Calculated properties

An O atom (in Cl3HOTa; bonded to H and Ta; accepting an H bond from O) of the adsorbed product of the step O-TaCl4* + H2O → O-TaCl3(OH)* + HCl (earlier: TaCl5 binds at O-H and loses Cl as HCl) on α-cristobalite SiO$_{2}$(101) slab with single (Q3) silanols at a coverage of 4.9 nm⁻² (adsorption density 0.61 nm⁻²) was studied in r2SCAN+rVV10 (remark: the product may have lower forms), where its interatomic distance between bonded O and H atoms equals 0.96 Å, its interatomic distance between bonded O and Ta atoms equals 1.92 Å, its H···A hydrogen-bond length (accepted from O) equals 1.70 Å and its perpendicular height above the outermost heavy atom of the adsorbate-free substrate equals 1.2 Å.